Simulation summary

r2SCAN on r2SCAN+rVV10 geometries run on slab model of the monoclinic Hf₀.₅Zr₀.₅O₂ (100) surface (P21/c, free-standing, 6 cation layers), Hf/Zr alternating plane by plane, after adsorption of 2 H₂O per side per 27 Å² cell (remark: not checked against measurements) finished: energy relative to the bulk monoclinic (P21/c) phase and free H2O at 0 K = -37.6 meV per cation
LDA on r2SCAN+rVV10 geometries run on slab model of the monoclinic ZrO₂ (100) surface (P21/c, free-standing, 6 cation layers), 4 H₂O adsorbed on each surface per 28 Å² cell (remark: not checked against measurements) finished: energy relative to the bulk monoclinic (P21/c) phase and free H2O at 0 K = -475.0 meV per cation
PBEsol on r2SCAN+rVV10 geometries run on a free-standing (110) film of 5 cation layers cut from polar orthorhombic (Pmn21) HfO2, indexed on a 3.4 × 5.1 × 3.8 Å cell, with 2 H2O taken up on each face per 47 Å² cell (remark: not checked against measurements) finished: energy relative to the bulk monoclinic (P21/c) phase and free H2O at 0 K = 208.1 meV per cation, energy of the crystal that it was cut from relative to the bulk monoclinic (P21/c) phase = 115.1 meV per cation